{"compound": "N48 Os1 W7 Zr24(021) surface", "space_group": "No. 8", "method": "DFT-r2SCAN", "surface energy [J/m²]": 0.99}
{"compound": "NaNi2AlO6", "space_group": "Cc", "system": "(010) surface, no spin", "method": "r2SCAN+U+rVV10", "surface energy [J/m²]": 2.09}
{"compound": "S1 Se2(010) surface", "space_group": "No. 5", "method": "r2SCAN+rVV10", "remark": "may be polar", "surface energy [J/m²]": 0.22}
{"compound": "Re3TcGa2Al2Si4", "space_group": "P4mm", "system": "(103) surface", "method": "DFT-r2SCAN", "remark": "may be polar", "surface energy [J/m²]": 2.48}
{"compound": "C4 Ti3 W1(10-12) surface", "space_group": "No. 194", "method": "DFT-r2SCAN", "surface energy [J/m²]": 2.96}
{"compound": "Na7Mg8CdOF23", "space_group": "Pm", "system": "(001) surface", "method": "r2SCAN+rVV10", "surface energy [J/m²]": 0.85}
{"compound": "Cu1 Ge10 Mo1 Se4 Te8(01-11) surface", "space_group": "No. 156", "method": "r2SCAN+rVV10", "surface energy [J/m²]": 0.48}
{"compound": "Hf5 Mo1 N6(131) surface", "space_group": "No. 12", "method": "DFT-r2SCAN", "surface energy [J/m²]": 1.53}